| Crystal | Space group | Theory | Hill shear modulus [GPa] | Young's modulus (Voigt–Reuss–Hill average) [GPa] | Elastic tensor component C11 [GPa] | Elastic tensor component C12 [GPa] | Elastic tensor component C44 [GPa] | Poisson's ratio from the Hill-averaged bulk and shear moduli |
|---|---|---|---|---|---|---|---|---|
| Ba3MgO | Pm-3m | PET-OMAD-S (machine-learned potential) | 8.80 | 23.94 | 33.44 | 26.01 | 15.48 | 0.360 |